Computed values

formula, system, theory, remark, result
two-atom system of uncharged He and Se in free space, "state: lowest found, ratio: interaction energy / unscreened nuclear repulsion energy", scalar-relativistic r2SCAN, not checked against measurements, screening function (0.7 Å apart) 0.0400; screening function (0.8 Å apart) 0.0269; screening function (0.9 Å apart) 0.0180; screening function (1 Å apart) 0.0122; screening function (1.1 Å apart) 0.00842; screening function (1.2 Å apart) 0.00605
two-atom system of uncharged Ar and Te in free space, "state: lowest found, ratio: interaction energy / unscreened nuclear repulsion energy", scalar-relativistic r2SCAN, not checked against measurements, screening function (0.6 Å apart) 0.0440; screening function (0.7 Å apart) 0.0307; screening function (0.8 Å apart) 0.0222; screening function (0.9 Å apart) 0.0166; screening function (1 Å apart) 0.0126; screening function (1.1 Å apart) 0.00954
two-atom system of uncharged F and Kr in free space, "state: lowest found, ratio: interaction energy / unscreened nuclear repulsion energy", scalar-relativistic r2SCAN, not checked against measurements, screening function (1 Å apart) 0.0105; screening function (1.1 Å apart) 0.00710; screening function (1.2 Å apart) 0.00488; screening function (1.3 Å apart) 0.00340; screening function (1.4 Å apart) 0.00237; screening function (1.5 Å apart) 0.00163
an isolated pair of neutral Sn and Te atoms, "lowest electronic state found, the interaction energy over the bare nuclei's repulsion", scalar-relativistic r2SCAN, not checked against measurements, screening function (0.35 Å apart) 0.0889; screening function (0.4 Å apart) 0.0710; screening function (0.45 Å apart) 0.0580; screening function (0.5 Å apart) 0.0478; screening function (0.6 Å apart) 0.0325; screening function (0.7 Å apart) 0.0222
an isolated pair of neutral Na and Xe atoms, "lowest electronic state found, the interaction energy over the bare nuclei's repulsion", scalar-relativistic r2SCAN, not checked against measurements, screening function (3.25 Å apart) 4.16e-05; screening function (3.5 Å apart) 2.39e-05; screening function (3.75 Å apart) 1.23e-05
two-atom system of uncharged Ni and Cu in free space, "state: lowest found, ratio: interaction energy / unscreened nuclear repulsion energy", scalar-relativistic r2SCAN, not checked against measurements, screening function (0.25 Å apart) 0.183; screening function (0.3 Å apart) 0.142; screening function (0.35 Å apart) 0.113; screening function (0.4 Å apart) 0.0881; screening function (0.45 Å apart) 0.0677; screening function (0.5 Å apart) 0.0527
two-atom system of uncharged Zr and Bi in free space, "state: lowest found, ratio: interaction energy / unscreened nuclear repulsion energy", scalar-relativistic r2SCAN, not checked against measurements, screening function (0.8 Å apart) 0.0127; screening function (0.9 Å apart) 0.00882; screening function (1 Å apart) 0.00628
an isolated pair of neutral H and Bi atoms, "lowest electronic state found, the interaction energy over the bare nuclei's repulsion", scalar-relativistic r2SCAN, "not checked against measurements; lacks spin-orbit coupling, which matters here", screening function (0.5 Å apart) 0.0634; screening function (0.6 Å apart) 0.0438; screening function (0.7 Å apart) 0.0308; screening function (0.8 Å apart) 0.0217; screening function (0.9 Å apart) 0.0149; screening function (1 Å apart) 0.00978
two-atom system of uncharged Al and Ar in free space, "state: lowest found, ratio: interaction energy / unscreened nuclear repulsion energy", scalar-relativistic r2SCAN, not checked against measurements, screening function (0.9 Å apart) 0.0285; screening function (1 Å apart) 0.0224; screening function (1.1 Å apart) 0.0170; screening function (1.2 Å apart) 0.0126; screening function (1.3 Å apart) 0.00922; screening function (1.4 Å apart) 0.00670
an isolated pair of neutral F and Fe atoms, "lowest electronic state found, the interaction energy over the bare nuclei's repulsion", scalar-relativistic r2SCAN, not checked against measurements, screening function (1.5 Å apart) -0.00169
two-atom system of uncharged Ar and Ba in free space, "state: lowest found, ratio: interaction energy / unscreened nuclear repulsion energy", scalar-relativistic r2SCAN, not checked against measurements, screening function (0.25 Å apart) 0.177; screening function (0.3 Å apart) 0.138; screening function (0.35 Å apart) 0.109; screening function (0.4 Å apart) 0.0876; screening function (0.45 Å apart) 0.0718; screening function (0.5 Å apart) 0.0597
an isolated pair of neutral He and Bi atoms, "lowest electronic state found, the interaction energy over the bare nuclei's repulsion", scalar-relativistic r2SCAN, not checked against measurements, screening function (0.1 Å apart) 0.420; screening function (0.125 Å apart) 0.357; screening function (0.15 Å apart) 0.305; screening function (0.2 Å apart) 0.227; screening function (0.25 Å apart) 0.176; screening function (0.3 Å apart) 0.141
two-atom system of uncharged H and Si in free space, "state: lowest found, ratio: interaction energy / unscreened nuclear repulsion energy", scalar-relativistic r2SCAN, not checked against measurements, screening function (0.6 Å apart) 0.104; screening function (0.7 Å apart) 0.0719; screening function (0.8 Å apart) 0.0458; screening function (0.9 Å apart) 0.0252; screening function (1 Å apart) 0.00955; screening function (1.1 Å apart) -0.00214
two-atom system of uncharged S and Ge in free space, "state: lowest found, ratio: interaction energy / unscreened nuclear repulsion energy", scalar-relativistic r2SCAN, not checked against measurements, screening function (1.1 Å apart) 0.00744; screening function (1.2 Å apart) 0.00500; screening function (1.3 Å apart) 0.00309; screening function (1.4 Å apart) 0.00162; screening function (1.5 Å apart) 0.000523; screening function (1.6 Å apart) -0.000270
two-atom system of uncharged K and La in free space, "state: lowest found, ratio: interaction energy / unscreened nuclear repulsion energy", scalar-relativistic r2SCAN, not checked against measurements; r2SCAN's free La atom has a configuration that isn't the lowest in CCSD(T), screening function (1.6 Å apart) 0.00224; screening function (1.8 Å apart) 0.00132; screening function (2 Å apart) 0.000748; screening function (2.2 Å apart) 0.000397; screening function (2.4 Å apart) 0.000195; screening function (2.6 Å apart) 7.82e-05
an isolated pair of neutral He and Ge atoms, "lowest electronic state found, the interaction energy over the bare nuclei's repulsion", scalar-relativistic r2SCAN, not checked against measurements, screening function (0.3 Å apart) 0.175; screening function (0.35 Å apart) 0.140; screening function (0.4 Å apart) 0.115; screening function (0.45 Å apart) 0.0966; screening function (0.5 Å apart) 0.0817; screening function (0.6 Å apart) 0.0585